{"formula": "bare W(110)", "case": "ordered monolayer of the amine C10H6F17N (R-NH2 → RNH2*, R = 1H,1H,2H,2H-perfluorodecyl), 3.54 molecules per nm², 1 per cell", "xc": "r²SCAN+rVV10 on rev-vdW-DF2 geometries", "remark": "this kind of calculation missed its lab check; such changes were mostly too negative", "work function shift ΔΦ on coating [eV]": -1.47}
{"formula": "α-quartz SiO2(0001) with 9.7 geminal silanols per nm²", "case": "ordered monolayer of the aminosilane C22H49NSi (O-H* + R-SiMe2(NMe2) → O-SiMe2R* + HNMe2, R = octadecyl), 1.95 molecules per nm², 2 per cell", "xc": "BEEF-vdW on rev-vdW-DF2 geometries", "remark": "this kind of calculation missed its lab check; such changes were mostly too negative", "work function change upon coating (vacuum level shift, no band bending) [eV]": -0.89}